DFT results

Formula	Case	Theory	Remark	Result
regular Si–Si bond with 2 extra H near the interface of SiO2 on Si0.75Ge0.25(001) strained to the silicon lattice	1.5 Å into the Si0.75Ge0.25 from interface 1	HSE06	one site in one model; its depth differs with its charge	total spin magnetic moment (q = 0) 0.00 Bohr magnetons
one F atom on free-standing monolayer h-BN with a six-atom hole (one ring)	at the transition state for passing through	rev-vdW-DF2 on r2SCAN+rVV10 geometries	the top is no saddle, but the path's highest minimum	total m_spin 1 Bohr magnetons
near-interfacial O_i defect in an a-HfO2/a-InGaZnO4 stack	0.8 Å into the amorphous HfO2 from interface 2, bonded to 1 Hf + 1 In + 1 O at charge 0, bonded to 3 Hf + 1 In at charge -2	HSE06	one site in one model	total spin magnetic moment (q = -1) 1 Bohr magnetons; nearest-neighbor distance of the O atom, to In, charge state -1 2.107 Å; IAO atomic charge of O for the defect in charge state -1 -0.61 e; maximum Hirshfeld spin moment on a single atom (O), charge state -1 0.48 Bohr magnetons
N on O's site near the interface of amorphous SiO2 on amorphous InGaZnO4	6.5 Å into the amorphous InGaZnO4 from interface 1, at a site bonded to 1 Ga + 1 In + 1 Zn	HSE06	one site in one model	total spin magnetic moment (q = +2) 1 Bohr magnetons; nearest-neighbor distance of the N atom, to O, charge state +2 1.334 Å; IAO atomic charge of N for the defect in charge state +2 -0.30 e; maximum Hirshfeld spin moment on a single atom (N), charge state +2 0.61 Bohr magnetons
O vacancy plus H close to the interface between SiO2 and a polar face of GaN	2.5 Å into the amorphous SiO2 from interface 1, the Ga face, (0001), of GaN against SiO2	HSE06	one site in one model; the passivant doesn't stay bonded at the defect	total spin magnetic moment (q = +1) 0.00 Bohr magnetons; nearest-neighbor distance of the H atom, to O, charge state +1 0.973 Å; IAO atomic charge of H for the defect in charge state +1 0.40 e
an O vacancy near the interface of Al2O3 on As-terminated In0.5Ga0.5As(001)	1.8 Å into the amorphous Al2O3 from interface 1, the upper As-terminated (001) face of In0.5Ga0.5As against Al2O3, at a site bonded to 4 Al	HSE06	one site in one model	total spin magnetic moment (q = 0) 0.00 Bohr magnetons; d_min(Al–Al) across the vacancy, q = 0 2.56 Å
oxygen vacancy (V_O) in the vicinity of the β-Ga2O3(-201)/amorphous SiO2 interface	3.0 Å into the β-Ga2O3 from interface 2, at a site bonded to 4 Ga	HSE06	one site in one model	total spin magnetic moment (q = +1) 1 Bohr magnetons; d_min(Ga–Ga) across the vacancy, q = +1 2.77 Å; maximum Hirshfeld spin moment on a single atom (Ga), charge state +1 0.24 Bohr magnetons
oxygen-vacancy–fluorine complex near the interface of m-HfO2(001) grown on a-SiO2	0.5 Å into the monoclinic HfO2 from interface 2	HSE06	one site in one model	total spin magnetic moment (q = -3) 0.00 Bohr magnetons; nearest-neighbor distance of the F atom, to Hf, charge state -3 2.087 Å; IAO atomic charge of F for the defect in charge state -3 -0.48 e
Ag adsorbed on free-standing monolayer 1T-HfS2	-	HSE06	a carrier spreads over the cell; such sites, shapes and spins missed their lab check	overall spin moment when the charge is 0 1 Bohr magnetons; shortest Ag–S bond length, charge state 0 2.60 Å; elevation of the silver atom above the sheet's outer plane of atoms with charge 0 1.54 Å; atomic charge of Ag by Bader partitioning, total charge 0 0.56 e
F on N's site with added H near the interface of Al2O3 on GaN(0001)	0.4 Å into the GaN from interface 1, the Ga face, (0001), of GaN against Al2O3	HSE06	one site in one model	total spin magnetic moment (q = +2) 1 Bohr magnetons; maximum Hirshfeld spin moment on a single atom (Ga), charge state +2 0.39 Bohr magnetons
one Se atom on free-standing monolayer 1H-WSe2 with two Se vacancies, one in each face and as close as they can be	at the transition state for passing through	RPBE-D3(0) on r2SCAN+rVV10 geometries	bonds of the sheet break open; changing places with one of the sheet's atoms may be far easier	total m_spin 2 Bohr magnetons
Zn_Hf near the a-HfO2/a-InGa3Zn2O8 interface	2.5 Å into the amorphous HfO2 from interface 2, at a site bonded to 6 O	HSE06	one site in one model	total spin magnetic moment (q = 0) 0.00 Bohr magnetons; nearest-neighbor distance of the Zn atom, to O, charge state 0 1.939 Å; IAO atomic charge of Zn for the defect in charge state 0 1.53 e
F_Se in free-standing puckered monolayer SnSe	-	HSE06	such sites, shapes and spins missed their lab check	overall spin moment when the charge is -1 0.0 Bohr magnetons; shortest F–Sn bond length, charge state -1 2.04 Å; atomic charge of F by Bader partitioning, total charge -1 -0.83 e; overall spin moment when the charge is -2 1 Bohr magnetons; shortest F–Sn bond length, charge state -2 2.14 Å; atomic charge of F by Bader partitioning, total charge -2 -0.82 e
one H atom on free-standing monolayer 1H-MoS2 with O in place of one S of the upper face	where it lands from above	RPBE-D3(0) on r2SCAN+rVV10 geometries	-	total m_spin 1 Bohr magnetons
interstitial H defect in the near-interface region of model 2 of the SiO2/Si(001) stack	3.9 Å into the amorphous SiO2 from interface 1, bonded to 1 H at charge +1, bonded to 1 H at charge -1	HSE06	one site in one model; its rebonding leaves an atom further out short of a bond; the defect moves or rebonds away from this site	total spin magnetic moment (q = -1) 0.00 Bohr magnetons; shortest bond length of the H atom, to H, charge state -1 0.744 Å; IAO atomic charge of H for the defect in charge state -1 0.01 e
near-interfacial H_i defect in an a-HfO2/a-Al2O3 stack	5.8 Å into the amorphous HfO2 from interface 1, bonded to 1 O at charge +1, bonded to 3 Hf at charge -1	HSE06	one site in one model; the H stays a proton, with its electrons on the stack's own atoms	total spin magnetic moment (q = 0) 1 Bohr magnetons; nearest-neighbor distance of the H atom, to O, charge state 0 1.012 Å; IAO atomic charge of H for the defect in charge state 0 0.35 e; maximum Hirshfeld spin moment on a single atom (Hf), charge state 0 0.40 Bohr magnetons